When the recoil ejection of Cl from the surface of bare TiN(100) + 2.8 Cl/nm² (Cl knocked outward at 0° to the surface normal, no atom higher, 1 Cl-Ti bond to the substrate, 0.71 nm² supercell at 0 K) is calculated with DFT (r2SCAN), the length of its Cl-Ti bond to the surface (before the kick) is 2.31 Å, the Bader charge of the kicked Cl (before the kick) is -0.66 e and the mean Bader charge of the Ti bonded to it (before the kick) is 1.90 e.